Simulation summary

Q: What does r²SCAN give for a (110)-oriented surface of tetragonal Pd$_2$GeSi (space group P4mm) (9.6 Å thick)?
A: The calculated energy band gap is 0.00 eV.

Q: What does PBEsol give for Cu substituting for Ni in MgNiSi3 (space group C2/m) (1 in 10)?
A: The substitution energy E$_{sub}$ is 1.33 eV.

Q: What does HISS give for hexagonal Sc$_4$GaC$_2$Bi (space group P$\bar{6}$m2)?
A: The calculated energy band gap is 0.00 eV.

Q: What does HSE06 give for the V$_{N}^{0}$ defect (site 1 of 4) in triclinic Zr$_3$Nb$_5$C$_4$N$_4$ (space group P1) (32-atom supercell)?
A: The density of states within about 0.4 eV of the Fermi energy is 0.251 states/eV per atom.